{"formula": "Mn2CoAl", "sg": "F-43m", "case": "cobalt-site gallium (Ga_Co), 1/8 substitution", "xc": "PBEsol+DMFT", "maximum long-time d-shell magnetic moment in the paramagnetic phase [μ_B]": 3.284, "largest unscreened (instantaneous) d-shell local moment [μ_B]": 3.507}
{"formula": "Ti3VTe6", "sg": "R-3", "xc": "PBEsol+DMFT", "maximum long-time d-shell magnetic moment in the paramagnetic phase [μ_B]": 2.712, "largest unscreened (instantaneous) d-shell local moment [μ_B]": 2.994}
{"formula": "CsCl-type ruthenium aluminide", "case": "ruthenium-site rhodium (Rh_Ru), 1/16 substitution", "xc": "PBEsol+DMFT", "maximum long-time d-shell magnetic moment in the paramagnetic phase [μ_B]": 0.142, "largest unscreened (instantaneous) d-shell local moment [μ_B]": 1.408}
{"formula": "Mg14CrGa", "sg": "P-6m2", "xc": "PBEsol+DMFT", "maximum long-time d-shell magnetic moment in the paramagnetic phase [μ_B]": 4.137, "largest unscreened (instantaneous) d-shell local moment [μ_B]": 4.225}
{"formula": "Mn4Al4SiGe3", "sg": "I4mm", "xc": "PBEsol+DMFT", "maximum long-time d-shell magnetic moment in the paramagnetic phase [μ_B]": 1.654, "largest unscreened (instantaneous) d-shell local moment [μ_B]": 2.403}
{"formula": "ZrNiCuSi2", "sg": "I-4m2", "xc": "PBEsol+DMFT", "maximum long-time d-shell magnetic moment in the paramagnetic phase [μ_B]": 0.018, "largest unscreened (instantaneous) d-shell local moment [μ_B]": 0.949, "quasiparticle mass enhancement": 1.056}
{"formula": "VIr2Se6", "sg": "C2/m", "xc": "PBEsol+DMFT", "maximum long-time d-shell magnetic moment in the paramagnetic phase [μ_B]": 1.513, "largest unscreened (instantaneous) d-shell local moment [μ_B]": 2.259, "quasiparticle mass enhancement": 2.520}
{"formula": "Nb3V2CN4", "sg": "P3m1", "case": "neutral niobium vacancy (Vac_Nb) (site 3 of 3), supercell of 40 atoms", "xc": "PBEsol+DMFT", "maximum long-time d-shell magnetic moment in the paramagnetic phase [μ_B]": 0.171, "largest unscreened (instantaneous) d-shell local moment [μ_B]": 1.722}
{"formula": "manganese aluminum boride MAB phase", "sg": "Cmmm", "xc": "PBEsol+DMFT", "maximum long-time d-shell magnetic moment in the paramagnetic phase [μ_B]": 0.450, "largest unscreened (instantaneous) d-shell local moment [μ_B]": 1.855}
{"formula": "MnNi2Zn", "sg": "I4/mmm", "case": "(100) surface, 7.5 Å film", "xc": "PBEsol+DMFT", "maximum long-time d-shell magnetic moment in the paramagnetic phase [μ_B]": 3.795, "largest unscreened (instantaneous) d-shell local moment [μ_B]": 3.888}
{"formula": "chromium diphosphide(1 0 0) slab", "sg": "C2/m", "case": "film thickness 10.6 Å", "xc": "PBEsol+DMFT", "maximum long-time d-shell magnetic moment in the paramagnetic phase [μ_B]": 0.370, "largest unscreened (instantaneous) d-shell local moment [μ_B]": 1.956, "quasiparticle mass enhancement": 1.259}
{"formula": "TaMnFeSn", "sg": "F-43m", "case": "neutral manganese vacancy (V_Mn), supercell of 32 atoms", "xc": "PBEsol+DMFT", "maximum long-time d-shell magnetic moment in the paramagnetic phase [μ_B]": 0.322, "largest unscreened (instantaneous) d-shell local moment [μ_B]": 1.865}
{"formula": "FeRh2S4", "sg": "I41/amd", "case": "iron-site chromium (Cr_Fe), 1/4 substitution", "xc": "PBEsol+DMFT", "maximum long-time d-shell magnetic moment in the paramagnetic phase [μ_B]": 3.067, "largest unscreened (instantaneous) d-shell local moment [μ_B]": 3.404}
{"formula": "BaMnFeP2", "case": "(100) film, about 8 Å thick, with Co for the outermost Mn", "xc": "PBEsol+DMFT", "maximum long-time d-shell magnetic moment in the paramagnetic phase [μ_B]": 1.780, "largest unscreened (instantaneous) d-shell local moment [μ_B]": 2.264}
{"formula": "Mn2FeSn(1 1 0) slab", "sg": "F-43m", "case": "film thickness 4.2 Å", "xc": "PBEsol+DMFT", "maximum long-time d-shell magnetic moment in the paramagnetic phase [μ_B]": 3.938, "largest unscreened (instantaneous) d-shell local moment [μ_B]": 4.010}
{"formula": "MnCoGa2", "sg": "I4/mmm", "xc": "PBEsol+DMFT", "maximum long-time d-shell magnetic moment in the paramagnetic phase [μ_B]": 2.603, "largest unscreened (instantaneous) d-shell local moment [μ_B]": 2.954}